Calculated properties

crystal	case	method	remark	result
clean bixbyite Y₂O₃(111) surface	etch step *OH + *OH → *O + H2O(g) (H2O forming from OH and a neighbouring OH; once the site has reacted with 2 HBr), cell area 1.94 nm²	RPBE//r²SCAN+rVV10	not checked against measurements; the initial surface may have a lower form	reaction energy (to the separated products) 2.72 eV; reaction energy (to the adsorbed products, before desorption) 1.88 eV
2×2-reconstructed InN(0001) with N adatoms and H termination outside the reaction site	reaction CH3* + H* → CH4(g) (recombinative desorption) at an adatom and the nearest rest atom (N-CH3 and In-H), 1.30 nm² supercell	rev-vdW-DF2//r²SCAN+rVV10	r2SCAN+rVV10 missed its lab check on barriers; a lower path may exist	activation barrier 3.70 eV; reverse barrier (from the adsorbed products) 2.55 eV